Computed values

monoclinic ordered Mg0.5Cd0.5S (space group C2/m, monoclinic) by r2SCAN with spin–orbit coupling -> valence-band spin splitting Δv 0.00 meV, valence-band spin-splitting coefficient α 0.00 eV Å, conduction-band spin splitting 0.00 meV, conduction band spin splitting parameter αc 0.00 eV Å
orthorhombic K2SnAs2 (space group Ibam, orthorhombic) by r2SCAN+rVV10 -> heat of formation -0.5 eV/atom
Ni2Pt3O8 (space group C2/m) by r2SCAN+U -> conduction-band effective mass at 27° from [101] 0.75 m_0, conduction-band effective mass at 4° from [10−1] 2.6 m_0, electron effective mass along b 3.2 m_0
monoclinic FeRhF (space group P2/m, monoclinic) by DFT (r2SCAN) -> Fe 3d orbital occupancy per atom 6.3, band center ε_3d − EF of occupied Fe states -3.61 eV, Rh 4d orbital occupancy per atom 8.3, band center ε_4d − EF of occupied Rh states -2.44 eV, F 2p orbital occupancy per atom 5.7, band center ε_2p − EF of occupied F states -6.28 eV
tetragonal La2MgIr3Al4 (space group P-4m2, tetragonal) by DFT (r2SCAN) (remark: elastically unstable) -> density 8.32 g/cm³
triclinic Na2SnGe2O6(OH)2 (space group P-1, triclinic) by DFT (r2SCAN) -> effective mass of electrons at an angle of 13° to the crystallographic b axis 0.38 m_0, CB effective mass me* at 14° from the a* direction 0.42 m_0, electron m* at 6° relative to the c axis 0.48 m_0
rhombohedral Ag3ThI8 (space group R-3m, rhombohedral) by hybrid DFT (HSE06) -> calculated E_gap 0.0 eV
tetragonal Sr5Sb3F (space group I4/mcm, tetragonal) by hybrid DFT (HSE06) -> calculated E_gap 1.2 eV
hexagonal U3VSb5 (space group P6_3/mcm, hexagonal) by DFT (r2SCAN) (remark: metallic, and in good metals electrons carry most of the heat) -> B/G 1.72, longitudinal sound velocity 3.61 km s⁻¹, S-wave velocity VS 2.07 km s⁻¹, average sound velocity 2.30 km s⁻¹, T_Debye 232 K, minimum lattice thermal conductivity 0.50 W m-1 K-1
trigonal RbCaNpBr6 (space group P-31c, trigonal) by r2SCAN+U -> heat of formation -2.1 eV/atom
rhombohedral NaCeMnWO6 (space group R3m, rhombohedral) by r2SCAN+U -> mh (∥ ab) 0.95 m_0, c-axis hole mass mh,c 0.96 m_0
tetragonal NH4AgCl3 (space group P-4m2, tetragonal) by DFT (r2SCAN) -> wavelength of the dip in reflectivity 410 nm, R at the reflectance dip 0.0 %
Na3Ga3VO8 (space group C2/m) by r2SCAN+U shifted to the HSE06 gap -> long-wavelength index of refraction 1.86, ion-clamped dielectric constant 3.45, index of refraction at 589 nm 1.90, long-wavelength birefringence 0.174, birefringence (λ = 589 nm) 0.197, Abbe value 30
orthorhombic ordered Zr1.5Ti0.5Sb (space group Immm, orthorhombic) by DFT (r2SCAN) -> average Bader volume per Zr atom 17.9 Å³, average Bader volume per Ti atom 14.2 Å³, average Bader volume per Sb atom 31.2 Å³
trigonal KTlCr2O8 (space group P-3, trigonal) by DFT (r2SCAN) -> convex hull distance ΔE_hull 10 meV atom⁻¹, cohesive energy per atom 4.40 eV/atom, density 4.22 g/cm³, heat of formation with spin-orbit effects included -1.669 eV/atom
trigonal GdPdSbO6 (space group P312, trigonal) by DFT (r2SCAN) -> onset of opposite-spin states below the top of the valence band 0.02 eV, energy separation between the spin-up and spin-down conduction band minima 0.06 eV
Ba5Ca4 (space group I4/mmm) by DFT (r2SCAN) -> ωp 1.71 eV, rms electron group velocity at EF 2.62 ×10⁵ m/s, ρλ 47.8 ×10⁻¹⁶ Ω m², minimum unscreened plasma frequency 1.34 eV, ħω_p (max) 2.28 eV, resistivity × MFP along the best axis 27.6 ×10⁻¹⁶ Ω m²
tetragonal BaAg4Br6 (space group I-42m, tetragonal) by r2SCAN+rVV10 -> energy spacing of the two uppermost valence bands 0.00 eV
orthorhombic SrAuScTe3 (space group Pnma, orthorhombic) by r2SCAN+rVV10 shifted to the HSE06 gap -> calculated E_onset − Eg 0.17 eV, direct absorption edge (α = 10 μm⁻¹) 2.10 eV, linear absorption coefficient (direct transitions, 589 nm) 10 per μm, photovoltaic efficiency limit of a 0.5 μm film from direct optical transitions 24.0 %
tetragonal Pt5CuP (space group P4/mmm, tetragonal) by DFT (r2SCAN) -> shear modulus μ 72.0 GPa, elastic modulus 196 GPa, Poisson ratio (ν) 0.36, density 17.1 g/cm³, bulk modulus 235 GPa, AU 0.60
Ca4AsI5 (space group C2/m) by r2SCAN+rVV10 -> electron effective mass m* 0.58 m_0
monoclinic CaAu3Sn3 (space group P2_1/m, monoclinic) by DFT (r2SCAN) -> volume 24 Å³/atom
monoclinic Ba4Rh2Ag5 (space group P2/m, monoclinic) by DFT (r2SCAN) -> imaginary part of the interband dielectric function at 0.5 eV 32, imaginary part of the interband dielectric function at 0.75 eV 23, imaginary part of the interband dielectric function at 1 eV 19, imaginary part of the interband dielectric function at 1.25 eV 18, imaginary part of the interband dielectric function at 1.5 eV 15, imaginary part of the interband dielectric function at 2 eV 14
rhombohedral MnTiF6·6H2O (space group R-3, rhombohedral) by r2SCAN+U+rVV10 -> incompressibility 8 GPa